With SOGGA, we obtain for B2KLiO4 (space group I-4) (remark: doubtful: the cell and its end members may not have kept one structure) a mixing energy relative to KBO2 and LiBO2 in the I-42d structure of 154.3 meV atom⁻¹.